{"compound": "SrMgZn2H7F", "space_group": "Amm2", "method": "HSE06 hybrid DFT", "remark": "doubtful: the cell and its end members may not have kept one structure", "energy of mixing from SrMgZn2F8 and SrMgZn2H8 in the Cmmm structure [meV/atom]": -5.269}